Relaxed structures from a DFT study of an O vacancy near the interface of amorphous La2O3 on amorphous HfO2

They can include metastable forms and reference structures, such as a clean host or a free molecule. Learned potentials proposed many of the starting structures, and made any amorphous part.

A periodic cell (Hf40La36O133), relaxed in r2SCAN:
209
Lattice="11 0 0 0 11 0 0 0 24.8596" pbc="T T T"
La 1.983 9.178 0.1
La 1.233 4.718 0.313
O 4.439 6.169 0.304
O 8.286 2.181 0.369
Hf 9.683 7.131 0.358
O 0.603 7.368 0.876
La 7.622 10.568 0.926
O 0.724 10.841 0.882
La 4.38 1.956 1.108
O 0.326 3.044 1.505
La 7.596 4.367 1.458
O 8.88 8.539 1.456
O 5.916 8.574 1.599
O 9.51 5.647 1.737
O 2.908 8.565 2.069
O 6.021 0.614 2.277
O 3.756 3.814 2.376
La 4.049 6.028 2.853
La 0.77 0.805 2.976
O 3.261 0.852 3.139
O 6.397 5.723 3.062
La 4.57 9.799 3.24
La 0.814 7.969 3.343
O 9.495 0.164 3.405
La 7.713 7.727 3.422
O 8.156 3.472 3.535
La 10.606 4.292 3.681
O 1.595 5.868 3.758
La 7.575 1.232 4.033
O 0.978 2.601 4.537
La 3.466 2.795 4.539
O 9.75 7.846 4.473
O 6.629 9.441 4.526
O 1.123 10.03 4.482
O 4.3 4.965 5.042
O 3.896 8.198 4.989
La 6.63 4.529 5.246
O 5.784 2.29 5.307
La 9.895 10.078 5.694
O 7.338 6.671 5.812
O 9.984 4.376 5.87
O 8.522 0.939 6.214
La 2.672 10.466 6.247
La 2.623 6.398 6.344
O 0.692 7.666 6.511
La 9.613 6.57 6.638
La 5.697 8.231 6.555
O 2.828 1.918 6.726
La 0.473 2.613 6.898
O 5.099 10.45 7.148
O 0.596 10.857 7.191
La 6.593 1.23 7.437
O 1.649 4.546 7.638
O 9.112 8.846 7.636
O 3.09 8.677 7.844
O 4.325 5.811 7.91
O 6.477 3.489 8.104
La 3.902 3.482 8.254
La 0.668 8.831 8.555
O 9.584 6.087 8.979
O 5.947 8.09 9.131
O 0.51 2.356 9.294
La 4.377 9.937 9.398
O 7.424 0.247 9.541
O 4.422 1.355 9.549
La 7.726 4.826 9.635
La 8.085 8.956 9.673
La 0.552 4.921 9.915
La 3.965 6.591 10.004
O 1.698 7.078 10.022
O 2.115 10.298 10.014
La 9.705 1.027 10.213
O 2.9 4.053 10.367
O 10.259 9.651 10.393
O 9.245 3.428 10.514
La 2.135 1.435 10.674
O 5.935 4.08 11.227
La 6.064 1.753 11.3
O 3.929 8.567 11.578
La 1.328 8.862 11.79
O 8.046 5.696 11.965
O 8.307 1.315 12.159
O 0.074 1.365 12.201
O 7.669 9.59 12.316
O 3.823 1.623 12.374
O 0.93 4.677 12.421
O 4.405 5.875 12.39
O 10.803 7.137 12.383
La 3.139 3.913 12.789
La 9.549 3.353 12.87
Hf 6.384 5.112 12.909
La 8.675 7.685 13.109
Hf 4.248 7.693 13.344
O 2.018 10.716 13.25
Hf 8.045 0.032 13.618
O 6.017 0.799 13.617
O 2.24 7.497 13.607
O 6.26 7.199 13.669
Hf 0.748 6.183 13.828
Hf 3.844 0.375 14.025
Hf 0.386 0.617 14.104
O 9.854 9.917 14.121
O 4.418 9.448 14.431
O 9.575 1.571 14.536
O 5.282 4.368 14.534
O 1.358 2.284 14.617
O 10.594 4.582 14.731
O 2.408 5.018 14.89
O 7.894 5.826 14.88
Hf 6.258 2.45 14.981
O 10.31 7.264 15.032
O 4.172 2.012 15.088
O 4.474 7.059 15.486
O 7.657 8.952 15.46
O 7.508 0.746 15.658
Hf 6.56 7.123 15.762
O 2.729 10.874 15.924
O 8.02 3.298 16.043
Hf 1.126 3.709 15.962
Hf 9.726 8.963 16.066
O 10.98 0.03 16.187
Hf 4.135 4.866 16.161
Hf 9.412 5.478 16.168
Hf 3.961 9.098 16.423
O 5.132 0.034 16.5
Hf 9.277 1.452 16.659
O 5.413 3.057 16.914
O 2.886 3.427 16.902
O 0.423 5.68 16.889
Hf 6.839 10.256 17.047
O 8.724 7.213 17.081
Hf 3.766 1.53 17.193
O 10.68 2.913 17.161
O 5.949 5.587 17.221
O 2.238 8.374 17.189
O 5.761 8.45 17.244
O 8.835 10.447 17.448
O 3.357 6.043 17.646
Hf 1.45 10.349 17.553
O 10.858 8.945 17.74
Hf 7.107 3.674 17.863
O 8.763 4.888 18.045
O 1.847 1.37 18.058
O 7.905 1.824 18.203
Hf 1.439 6.618 18.308
O 3.496 10.31 18.281
O 1.426 4.525 19.016
Hf 4.851 6.266 18.978
O 6.263 10.325 19
O 10.128 1.053 19.141
O 4.619 1.69 19.153
Hf 0.58 2.643 19.168
Hf 8.896 6.526 19.198
O 8.487 8.51 19.248
Hf 9.865 10.014 19.34
O 0.946 10.292 19.575
O 6.86 6.519 19.654
O 10.864 6.962 19.658
O 4.465 4.57 19.845
O 7.041 3.431 19.868
Hf 4.483 10.79 19.955
O 2.726 6.654 20.099
O 4.793 7.957 20.096
Hf 6.698 8.634 20.171
Hf 8.451 1.863 20.35
O 9.947 3.313 20.311
O 1.73 2.616 20.839
Hf 5.271 2.848 20.793
Hf 2.44 4.686 20.83
O 8.491 10.756 20.797
O 3.172 9.657 21.184
O 9.075 5.865 21.3
O 10.351 9.117 21.26
O 5.759 9.965 21.425
O 0.655 5.219 21.514
Hf 1.238 9.946 21.487
O 6.72 1.684 21.639
O 4.135 1.064 21.667
O 7.578 7.951 21.825
Hf 10.827 7.031 21.948
Hf 3.624 7.648 21.859
O 3.741 3.511 22.028
Hf 10.119 4.046 22.276
O 6.133 4.242 22.309
O 9.103 2.199 22.413
O 1.55 8.122 22.443
Hf 7.368 5.948 22.511
Hf 8.583 9.576 22.549
O 2.994 5.848 22.607
O 1.094 0.45 22.689
O 5.391 6.688 22.695
Hf 2.495 2.019 22.817
Hf 5.006 10.714 23.138
O 0.662 3.14 23.361
O 8.408 4.396 23.436
O 9.726 8.099 23.392
Hf 7.269 2.568 23.491
Hf 4.524 4.776 23.62
O 10.617 5.753 23.672
O 4.126 8.82 23.665
O 6.711 9.442 23.855
O 9.088 10.753 23.977
O 3.368 0.579 24.134
O 6.067 0.993 24.207
O 3.089 3.392 24.376
O 7.437 6.63 24.462
La 10.493 1.452 24.576
Hf 5.704 7.753 24.666
O 5.866 3.635 24.771

A periodic cell (Hf40La36O133, charge +2), relaxed in HSE06:
209
Lattice="11 0 0 0 11 0 0 0 24.8596" pbc="T T T"
La 1.948 9.249 0.069
O 8.251 2.223 0.343
O 4.421 6.195 0.283
Hf 9.603 7.166 0.301
La 1.089 4.786 0.443
O 0.502 7.518 0.798
La 7.566 10.594 0.9
O 0.701 10.888 0.894
La 4.447 1.96 1.115
La 7.537 4.397 1.406
O 8.813 8.565 1.43
O 0.252 2.982 1.537
O 5.881 8.658 1.526
O 9.506 5.621 1.619
O 2.851 8.596 2.035
O 6.049 0.63 2.335
O 4.288 3.709 2.531
La 3.986 5.982 2.729
O 1.507 5.63 2.888
La 0.79 0.77 2.994
O 6.382 5.856 2.961
O 3.272 0.832 3.218
La 0.789 7.882 3.201
La 4.557 9.782 3.191
La 7.734 7.769 3.378
O 9.481 0.283 3.51
O 8.063 3.518 3.504
La 10.563 4.182 3.6
La 7.55 1.28 4.107
O 9.789 7.783 4.418
O 1.061 9.926 4.42
O 1.052 2.603 4.503
O 6.661 9.457 4.508
La 3.49 2.771 4.574
La 6.483 4.668 4.995
O 4.106 5.1 4.97
O 3.913 8.281 4.99
O 5.818 2.481 5.601
La 9.87 10.026 5.644
O 7.335 6.652 5.738
O 10.126 4.323 5.836
La 2.647 10.39 6.156
O 8.46 0.85 6.265
La 2.757 6.42 6.525
O 0.715 7.442 6.546
La 5.779 8.327 6.456
La 9.608 6.469 6.599
O 2.819 1.833 6.691
La 0.537 2.59 6.868
O 5.103 10.469 7.124
O 0.585 10.719 7.121
La 6.605 1.187 7.511
O 9.14 8.742 7.635
O 1.769 4.443 7.704
O 3.061 8.603 7.765
O 4.444 5.614 7.999
La 3.888 3.343 8.294
La 0.613 8.773 8.495
O 9.655 5.92 8.918
O 5.915 8.112 9.018
O 6.451 3.063 9.083
O 0.549 2.229 9.273
La 4.313 9.858 9.317
O 7.445 0.147 9.56
O 4.295 1.202 9.578
La 8.038 8.848 9.651
La 7.875 4.792 9.872
La 0.622 4.857 9.876
La 4.038 6.535 10.011
O 1.778 7.035 10.005
O 2.063 10.206 9.991
La 9.719 0.931 10.218
O 3.118 4.043 10.434
O 10.225 9.605 10.385
O 9.584 3.583 10.64
La 2.136 1.325 10.698
La 6.101 1.72 11.103
O 7.605 6.338 11.641
O 3.96 8.538 11.552
La 1.36 8.781 11.714
O 8.322 1.374 12.122
O 6.898 3.758 12.051
O 0.067 1.287 12.204
O 7.654 9.684 12.304
O 3.818 1.637 12.362
O 1.025 4.643 12.431
O 4.63 5.86 12.394
O 10.795 7.09 12.369
La 3.226 3.877 12.835
La 9.787 3.241 12.868
Hf 6.501 5.37 13.09
La 8.717 7.857 13.059
O 2.02 10.696 13.212
Hf 4.286 7.745 13.329
Hf 8.038 0.111 13.593
O 6.009 0.897 13.643
O 2.288 7.458 13.55
Hf 0.778 6.162 13.788
O 6.281 7.409 13.795
Hf 3.797 0.399 13.996
Hf 0.383 0.546 14.116
O 9.85 9.935 14.087
O 4.403 9.479 14.44
O 9.591 1.552 14.532
O 5.414 4.226 14.526
O 1.26 2.288 14.587
O 10.583 4.623 14.694
O 7.891 5.813 14.72
O 2.431 4.999 14.87
O 10.31 7.305 15.039
O 3.999 2.064 15.071
Hf 6.098 2.204 15.271
O 4.458 7.029 15.472
O 7.658 9.041 15.46
O 7.586 0.696 15.622
Hf 6.6 7.229 15.819
Hf 1.099 3.715 15.948
O 2.744 10.837 15.915
O 7.873 3.215 15.996
Hf 4.147 4.879 16.131
Hf 9.443 5.603 16.101
Hf 9.693 9.025 16.059
O 10.964 10.983 16.175
Hf 3.834 9.011 16.385
O 5.305 0.51 16.477
Hf 9.265 1.466 16.669
O 2.831 3.47 16.916
O 0.393 5.659 16.863
O 5.314 3.135 16.995
O 8.579 7.249 16.986
O 10.666 2.905 17.146
O 5.692 8.584 17.133
Hf 6.81 10.345 17.053
Hf 3.668 1.591 17.238
O 5.944 5.63 17.217
O 2.153 8.326 17.167
O 8.791 10.463 17.461
O 3.359 6.026 17.629
Hf 1.415 10.333 17.569
O 10.799 8.97 17.744
Hf 7.1 3.729 17.852
O 8.752 4.934 17.954
O 1.778 1.349 18.055
O 7.864 1.847 18.163
O 3.526 10.296 18.172
Hf 1.42 6.542 18.337
O 1.386 4.523 19.02
Hf 4.806 6.223 19.007
O 6.221 10.326 18.985
O 10.072 1.061 19.135
O 4.521 1.683 19.17
Hf 0.519 2.647 19.188
Hf 8.86 6.507 19.222
O 8.454 8.481 19.227
Hf 9.821 10.009 19.343
O 10.829 6.95 19.619
O 0.905 10.313 19.562
O 6.82 6.499 19.655
O 6.979 3.413 19.834
O 4.392 4.538 19.867
Hf 4.43 10.776 19.937
O 2.709 6.631 20.073
O 4.764 7.946 20.058
Hf 6.663 8.634 20.162
Hf 8.4 1.864 20.35
O 9.89 3.329 20.29
Hf 5.211 2.837 20.807
O 8.431 10.75 20.775
O 1.664 2.629 20.854
Hf 2.4 4.673 20.857
O 3.108 9.634 21.093
O 10.322 9.133 21.239
O 9.037 5.886 21.267
O 5.688 9.959 21.394
O 0.607 5.228 21.499
Hf 1.2 9.959 21.48
O 6.672 1.681 21.636
O 4.083 1.05 21.656
Hf 3.592 7.667 21.839
O 7.539 7.964 21.803
Hf 10.794 7.041 21.948
O 3.684 3.486 22.069
Hf 10.097 4.048 22.276
O 6.069 4.256 22.277
O 9.06 2.208 22.378
O 1.517 8.14 22.424
Hf 7.312 5.954 22.472
Hf 8.535 9.598 22.545
O 2.975 5.859 22.56
O 1.085 0.434 22.719
O 5.351 6.717 22.675
Hf 2.432 2.04 22.879
Hf 4.978 10.755 23.117
O 9.671 8.112 23.345
O 0.61 3.134 23.379
O 8.362 4.412 23.384
Hf 7.24 2.589 23.471
Hf 4.458 4.78 23.627
O 10.571 5.78 23.649
O 4.089 8.861 23.622
O 6.686 9.475 23.81
O 9.056 10.766 23.972
O 3.36 0.619 24.141
O 6.047 1.003 24.219
O 7.394 6.648 24.421
O 3.034 3.461 24.462
La 10.449 1.465 24.599
Hf 5.673 7.788 24.617
O 5.843 3.647 24.724

A periodic cell (Hf40La36O133, charge +1, net moment 1 μB), relaxed in HSE06:
209
Lattice="11 0 0 0 11 0 0 0 24.8596" pbc="T T T"
La 1.974 9.269 0.069
O 4.44 6.214 0.297
Hf 9.633 7.184 0.3
O 8.273 2.237 0.354
La 1.119 4.801 0.441
O 0.528 7.543 0.805
La 7.596 10.602 0.899
O 0.731 10.91 0.886
La 4.468 1.974 1.112
La 7.574 4.418 1.397
O 8.829 8.572 1.433
O 0.281 2.998 1.537
O 5.906 8.664 1.543
O 9.543 5.633 1.613
O 2.877 8.62 2.036
O 6.069 0.631 2.329
O 4.272 3.724 2.524
La 4.015 5.991 2.749
O 1.537 5.649 2.905
La 0.815 0.78 2.99
O 6.411 5.851 2.974
O 3.295 0.843 3.206
La 0.823 7.896 3.21
La 4.582 9.793 3.201
La 7.753 7.778 3.388
O 9.508 0.26 3.468
O 8.105 3.529 3.492
La 10.595 4.197 3.602
La 7.594 1.291 4.077
O 9.813 7.789 4.412
O 1.096 9.938 4.419
O 1.068 2.606 4.508
O 6.67 9.449 4.527
La 3.518 2.77 4.578
La 6.524 4.654 5.005
O 4.15 5.09 4.986
O 3.926 8.264 4.985
O 5.852 2.444 5.524
La 9.906 10.03 5.641
O 7.355 6.648 5.75
O 10.135 4.326 5.83
O 8.522 0.865 6.223
La 2.676 10.386 6.171
La 2.764 6.401 6.542
O 0.74 7.457 6.537
La 5.777 8.302 6.473
La 9.634 6.475 6.602
O 2.843 1.837 6.695
La 0.548 2.591 6.878
O 5.1 10.446 7.125
O 0.62 10.727 7.116
La 6.643 1.157 7.47
O 9.168 8.75 7.62
O 1.76 4.445 7.688
O 3.094 8.581 7.783
O 4.45 5.605 8.021
La 3.893 3.334 8.32
La 0.643 8.784 8.508
O 6.489 3.019 8.896
O 9.635 5.902 8.898
O 5.945 8.099 9.05
O 0.526 2.247 9.304
La 4.335 9.855 9.34
O 7.474 0.127 9.532
O 4.283 1.205 9.598
La 8.085 8.868 9.642
La 7.811 4.765 9.803
La 0.589 4.854 9.903
La 4.017 6.536 10.034
O 1.756 7.032 10.003
O 2.086 10.208 9.99
La 9.691 0.969 10.259
O 3.023 4.041 10.414
O 10.251 9.627 10.356
La 2.12 1.314 10.744
O 9.48 3.56 10.677
La 6.058 1.734 11.11
O 6.16 3.943 11.615
O 3.947 8.55 11.554
O 7.797 6.148 11.736
La 1.361 8.803 11.741
O 0.062 1.244 12.244
O 8.288 1.436 12.154
O 7.733 9.71 12.328
O 3.832 1.656 12.374
O 1.007 4.657 12.441
O 4.556 5.92 12.4
O 10.809 7.121 12.383
La 3.267 3.929 12.78
La 9.861 3.231 12.927
Hf 6.492 5.314 13.024
La 8.722 7.834 13.102
O 2.058 10.725 13.209
Hf 4.269 7.747 13.344
Hf 8.055 0.151 13.626
O 6.037 0.9 13.632
O 2.269 7.485 13.572
O 6.281 7.356 13.74
Hf 0.77 6.183 13.818
Hf 3.87 0.419 14.016
Hf 0.44 0.524 14.182
O 9.887 9.919 14.151
O 4.407 9.483 14.423
O 5.353 4.351 14.531
O 9.592 1.508 14.564
O 1.257 2.308 14.611
O 10.614 4.619 14.735
O 7.887 5.856 14.78
O 2.434 5.028 14.881
O 10.308 7.281 15.043
O 4.141 2.06 15.087
Hf 6.235 2.453 15.068
O 4.485 7.069 15.485
O 7.658 9.033 15.476
O 7.501 0.82 15.695
Hf 6.595 7.199 15.798
O 2.68 10.899 15.889
Hf 1.14 3.734 15.98
O 8.04 3.364 16.06
Hf 4.138 4.926 16.135
Hf 9.397 5.5 16.138
Hf 9.711 8.981 16.084
O 10.975 0.029 16.226
Hf 3.938 9.144 16.411
O 5.109 0.081 16.451
Hf 9.289 1.482 16.702
O 5.444 3.036 16.925
O 2.911 3.468 16.896
O 0.399 5.687 16.888
O 8.627 7.221 17.021
Hf 6.822 10.319 17.045
Hf 3.746 1.559 17.203
O 10.69 2.938 17.165
O 5.939 5.604 17.225
O 2.234 8.405 17.198
O 5.744 8.514 17.217
O 8.819 10.477 17.45
O 3.35 6.057 17.636
Hf 1.442 10.366 17.576
O 10.84 8.96 17.756
Hf 7.12 3.722 17.883
O 1.836 1.407 18.047
O 8.774 4.932 18.041
O 7.898 1.869 18.209
O 3.492 10.369 18.242
Hf 1.428 6.616 18.314
O 1.419 4.545 19.015
Hf 4.822 6.272 18.989
O 6.237 10.358 18.986
O 10.103 1.09 19.108
O 4.596 1.721 19.155
Hf 0.568 2.668 19.182
Hf 8.881 6.549 19.216
O 8.468 8.529 19.224
Hf 9.842 10.044 19.335
O 6.836 6.54 19.648
O 10.852 6.98 19.646
O 0.916 10.356 19.575
O 7.022 3.455 19.876
O 4.432 4.581 19.859
Hf 4.459 10.827 19.952
O 2.719 6.67 20.078
O 4.777 7.975 20.078
Hf 6.675 8.662 20.149
O 9.939 3.331 20.318
Hf 8.435 1.895 20.356
Hf 5.245 2.876 20.809
Hf 2.425 4.709 20.842
O 8.475 10.792 20.782
O 1.709 2.653 20.859
O 3.139 9.682 21.132
O 10.341 9.158 21.242
O 9.059 5.905 21.279
O 5.726 9.992 21.401
O 0.636 5.247 21.506
Hf 1.22 9.99 21.484
O 6.7 1.71 21.645
O 4.118 1.093 21.66
Hf 3.61 7.693 21.842
O 7.557 7.99 21.795
Hf 10.819 7.062 21.937
O 3.712 3.527 22.065
Hf 10.12 4.074 22.286
O 6.096 4.285 22.291
O 9.085 2.234 22.407
O 1.536 8.168 22.428
Hf 7.338 5.982 22.478
Hf 8.559 9.617 22.536
O 2.998 5.889 22.568
O 1.104 0.469 22.718
O 5.374 6.741 22.689
Hf 2.458 2.075 22.871
Hf 5.002 10.773 23.119
O 9.684 8.122 23.34
O 0.636 3.159 23.387
O 8.383 4.438 23.403
Hf 7.263 2.611 23.476
Hf 4.482 4.809 23.628
O 4.114 8.882 23.636
O 10.604 5.801 23.657
O 6.706 9.491 23.819
O 9.085 10.774 23.973
O 3.383 0.642 24.136
O 6.072 1.021 24.222
O 7.417 6.67 24.43
O 3.059 3.482 24.458
La 10.471 1.484 24.595
Hf 5.693 7.806 24.627
O 5.863 3.667 24.735

A periodic cell (Hf40La36O133), relaxed in HSE06:
209
Lattice="11 0 0 0 11 0 0 0 24.8596" pbc="T T T"
La 1.963 9.27 0.058
O 8.263 2.227 0.348
O 4.434 6.199 0.3
Hf 9.634 7.18 0.3
La 1.127 4.799 0.419
O 0.524 7.546 0.815
La 7.589 10.594 0.886
O 0.722 10.913 0.875
La 4.465 1.965 1.105
La 7.575 4.408 1.387
O 8.815 8.568 1.425
O 0.282 3 1.522
O 5.896 8.639 1.55
O 9.539 5.631 1.615
O 2.873 8.638 2.027
O 6.072 0.616 2.32
O 4.288 3.72 2.518
La 4.035 5.98 2.757
O 1.556 5.644 2.902
La 0.832 0.774 2.981
O 6.43 5.836 2.981
O 3.308 0.851 3.172
La 0.853 7.891 3.225
La 4.585 9.788 3.199
La 7.761 7.772 3.389
O 9.534 0.249 3.46
O 8.121 3.512 3.477
La 10.605 4.196 3.586
La 7.612 1.272 4.064
O 9.827 7.791 4.402
O 1.132 9.943 4.418
O 1.084 2.607 4.49
O 6.674 9.439 4.528
La 3.54 2.761 4.573
La 6.557 4.63 5.008
O 4.184 5.075 4.991
O 3.944 8.248 4.973
O 5.868 2.413 5.469
La 9.936 10.032 5.643
O 10.129 4.326 5.811
O 7.369 6.638 5.755
O 8.548 0.865 6.209
La 2.706 10.372 6.192
O 0.768 7.453 6.515
La 5.782 8.283 6.479
La 2.785 6.378 6.564
La 9.654 6.481 6.599
O 2.87 1.824 6.688
La 0.559 2.59 6.856
O 5.118 10.414 7.14
O 0.65 10.716 7.118
La 6.653 1.146 7.462
O 9.203 8.753 7.59
O 1.757 4.437 7.655
O 3.134 8.558 7.784
O 4.442 5.568 8.051
La 3.893 3.308 8.346
La 0.678 8.766 8.51
O 6.516 3.044 8.776
O 9.616 5.935 8.9
O 5.992 8.043 9.094
O 0.533 2.244 9.252
La 4.385 9.82 9.379
O 7.478 0.11 9.49
O 4.325 1.189 9.611
La 8.128 8.908 9.627
La 7.766 4.785 9.739
La 0.571 4.815 9.905
O 1.751 6.981 9.989
O 2.135 10.172 9.978
La 4.012 6.463 10.092
La 9.687 1.017 10.205
O 10.293 9.649 10.315
O 2.896 3.932 10.41
O 9.386 3.47 10.571
La 2.11 1.291 10.716
La 6.032 1.823 11.172
O 5.901 4.128 11.304
O 3.937 8.488 11.561
La 1.347 8.787 11.742
O 8.027 5.715 11.973
O 8.254 1.339 12.092
O 0.029 1.317 12.192
O 7.703 9.578 12.292
O 3.802 1.628 12.362
O 0.924 4.684 12.421
O 10.777 7.154 12.388
O 4.362 5.848 12.45
La 3.116 3.867 12.817
La 9.57 3.326 12.884
Hf 6.383 5.116 12.963
La 8.656 7.693 13.133
O 2.005 10.717 13.185
Hf 4.224 7.674 13.362
Hf 8.01 0.057 13.56
O 5.996 0.803 13.582
O 2.211 7.502 13.602
O 6.24 7.206 13.687
Hf 0.73 6.179 13.816
Hf 3.84 0.374 13.996
Hf 0.365 0.579 14.087
O 9.821 9.915 14.121
O 4.38 9.442 14.421
O 9.541 1.541 14.496
O 1.293 2.284 14.59
O 5.249 4.356 14.551
O 10.568 4.597 14.728
O 2.375 5.013 14.891
O 7.864 5.836 14.903
Hf 6.234 2.445 14.959
O 10.285 7.272 15.038
O 4.139 2.005 15.067
O 4.446 7.056 15.491
O 7.631 8.946 15.472
O 7.476 0.733 15.629
Hf 6.528 7.13 15.776
O 2.686 10.872 15.895
O 7.984 3.259 16.029
Hf 1.091 3.7 15.951
Hf 9.696 8.991 16.064
O 10.946 0.034 16.17
Hf 4.101 4.867 16.161
Hf 9.413 5.531 16.164
Hf 3.922 9.115 16.415
O 5.096 0.031 16.471
Hf 9.236 1.463 16.62
O 5.387 3.049 16.901
O 2.856 3.423 16.882
O 0.409 5.673 16.89
Hf 6.808 10.264 17.024
O 8.716 7.241 17.09
Hf 3.74 1.532 17.176
O 10.654 2.901 17.157
O 5.911 5.586 17.231
O 2.21 8.387 17.202
O 5.724 8.465 17.229
O 8.802 10.471 17.437
Hf 1.421 10.368 17.545
O 3.335 6.044 17.651
O 10.825 8.985 17.736
Hf 7.087 3.669 17.839
O 1.817 1.385 18.047
O 8.72 4.913 18.016
O 7.906 1.837 18.196
Hf 1.424 6.612 18.313
O 3.466 10.346 18.251
O 1.404 4.534 19.022
Hf 4.822 6.263 18.985
O 6.221 10.334 18.975
O 4.584 1.706 19.144
O 10.107 1.07 19.194
Hf 0.55 2.653 19.173
Hf 8.866 6.543 19.189
O 8.46 8.525 19.25
Hf 9.836 10.033 19.332
O 10.836 6.98 19.643
O 0.917 10.317 19.561
O 6.831 6.537 19.655
O 6.994 3.426 19.843
O 4.416 4.577 19.863
Hf 4.447 10.815 19.938
O 2.698 6.665 20.09
O 4.766 7.959 20.087
Hf 6.664 8.657 20.153
Hf 8.427 1.884 20.342
O 9.918 3.344 20.307
Hf 5.233 2.863 20.793
Hf 2.411 4.698 20.837
O 8.443 10.773 20.782
O 1.694 2.643 20.855
O 3.137 9.675 21.144
O 10.33 9.159 21.246
O 9.052 5.899 21.288
O 5.714 9.987 21.399
O 0.626 5.245 21.508
Hf 1.213 9.984 21.472
O 6.688 1.706 21.641
O 4.104 1.086 21.654
Hf 3.593 7.679 21.839
O 7.538 7.984 21.809
Hf 10.803 7.058 21.927
O 3.704 3.519 22.06
Hf 10.107 4.071 22.274
O 6.094 4.275 22.281
O 9.078 2.229 22.399
O 1.523 8.163 22.424
Hf 7.331 5.975 22.476
Hf 8.55 9.61 22.527
O 2.981 5.877 22.579
O 1.095 0.463 22.71
O 5.361 6.724 22.693
Hf 2.45 2.065 22.861
Hf 4.987 10.761 23.112
O 9.678 8.116 23.341
O 0.63 3.157 23.378
O 8.377 4.43 23.405
Hf 7.252 2.604 23.464
Hf 4.478 4.801 23.619
O 4.103 8.869 23.638
O 10.6 5.796 23.661
O 6.69 9.484 23.823
O 9.077 10.771 23.963
O 3.37 0.631 24.133
O 6.059 1.014 24.212
O 7.407 6.66 24.431
O 3.055 3.469 24.454
La 10.462 1.485 24.585
Hf 5.683 7.794 24.627
O 5.859 3.661 24.727
